| Formula | Symmetry | System | Functional | Result |
|---|---|---|---|---|
| bismuth gallium oxide BiGaO3 | Pc, No. 7 | - | r2SCAN | theoretical direct band gap 3.10 eV |
| lithium calcium lanthanum fluoride Li15Ca5LaF28 | P4mm, No. 99 | - | r2SCAN | formation energy from the elements -3.58 eV atom⁻¹ |
| PbCN2 | P21/m, No. 11 | - | r2SCAN+rVV10, averaged at 300 K | average effective mass of holes 0.65 mₑ |
| GaGeSbTe4 | I-4, No. 82 | - | HSE06 | theoretical band gap 0.00 eV |
| NaSbP2Se6 | R3, No. 146 | - | at 0 K, r2SCAN+rVV10 | largest linear electro-optic coefficient at constant strain 5.32 pm/V; clamped n³r along the optimal direction 129.1 pm/V; highest ratio of constant-strain n³r to relative permittivity along the field 7.71 pm/V |
| defect chalcopyrite Ga2ZnSe4 | - | temperature: 300, bands: hse06, carriers: holes, doping: 19 | strained cells' stresses (r2SCAN) | longitudinal modulus used as AMSET input 81 GPa |
| lithium copper chloride Li4CuCl3 | Pm-3m, No. 221 | start: r²SCAN | G₀W₀@r2SCAN | minimum direct G0W0 band gap (r2SCAN starting point) 4.50 eV; difference between the direct and fundamental band gaps (G0W0 from r2SCAN) 0.07 eV |
| potassium molybdenum oxide K2Mo2O7 | P-1, No. 2 | - | r2SCAN with independent particles and HSE06's gap, at 589 nm | optical birefringence at λ = 589 nm (provided ħω is below the direct bandgap) 0.130; refractive index n at 589 nm (below the direct band gap) 1.97 |
| TiCo3 intermetallic | I4/mmm, No. 139 | - | r2SCAN | calculated density 7.88 g/cm³; energy relative to competing phases 75 meV atom⁻¹; cohesive energy Ec 4.85 eV atom⁻¹; electronic density of states at the Fermi level N(EF) 0.82 per eV per atom |
| BaZnPb intermetallic | P63/mmc, No. 194 | - | r2SCAN | width of the hyperbolic energy window 0.00 eV; C* (CIE L*C*h) 11; lightness L* 71; CIE a* 11; CIELAB yellow-blue coordinate b* -3; solar absorptance of a flat surface 50 % |
| Al2Sc3C2O2N | R-3m, No. 166 | - | r2SCAN | static dielectric constant κ 25.1 |
| Ge4Te3I2 | Cm | - | r2SCAN+rVV10 | CBM effective mass 0.49 mₑ |